Computed values

compound  space group  method  remark  energy of mixing from Sr2MoO4 and Sr2WO4 in the I4/mmm structure [meV/atom]
Sr4MoWO8  Cmmm  TM  doubtful: the cell and its end members may not have kept one structure  -18.92